Simulation summary

[r2SCAN] Tl2In3Re5O20 (space group C2/c): magnetic moment per atom = 0.00 Bohr magnetons per atom
[r2SCAN+rVV10] Na2LuBiTe4 (space group P2/c): magnetic moment per atom = 0.00 Bohr magnetons per atom